Computed values

PBEsol predicts that Sc4GaN5 (Immm) (on the lattice of Sc4InN5) has a transverse sound velocity v$_{t}$ of the polycrystalline aggregate of 5.046 km/s and an elastic Debye temperature θ$_{D}$ of 737.5 K.
Experimentally, BP (F-43m) has a Debye temperature of 985 K. PBE gives wurtzite BP a transverse sound velocity v$_{t}$ of the polycrystalline aggregate of 7.428 km/s and an elastic Debye temperature θ$_{D}$ of 1066 K.
PBEsol gives orthorhombic HgSeSnTe (Pmm2) a transverse sound velocity v$_{t}$ of the polycrystalline aggregate of 1.442 km/s and an elastic Debye temperature θ$_{D}$ of 159.2 K.
Experiment gives InN (P63mc) a Debye temperature of 660 K (298 K). PET-MAD-S 1.6 (machine-learned potential) predicts that zincblende InN has a transverse sound velocity v$_{t}$ of the polycrystalline aggregate of 2.779 km/s and an elastic Debye temperature θ$_{D}$ of 371.4 K.
SevenNet-0 (machine-learned potential) predicts that triclinic As$_{3}$Nb$_{4}$P (P1) (ordered, space group P1, 50% unlike pairs) has a transverse sound velocity v$_{t}$ of the polycrystalline aggregate of 2.613 km/s and an elastic Debye temperature θ$_{D}$ of 336.2 K.
MACE-MPA-0 (machine-learned potential) gives monoclinic Ge$_{2}$O$_{8}$SiSn (C2/c) a transverse sound velocity v$_{t}$ of the polycrystalline aggregate of 4.676 km/s and an elastic Debye temperature θ$_{D}$ of 718.9 K.
PBEsol predicts that tetragonal CaFeO$_{2}$ (P4/mmm) (fixed CaCuO$_{2}$ cell) has a transverse sound velocity v$_{t}$ of the polycrystalline aggregate of 4.164 km/s and an elastic Debye temperature θ$_{D}$ of 607.5 K.
PET-OMat-S (machine-learned potential) gives orthorhombic Cl$_{3}$HRb$_{4}$ (Imma) a transverse sound velocity v$_{t}$ of the polycrystalline aggregate of 1.720 km/s and an elastic Debye temperature θ$_{D}$ of 172.6 K.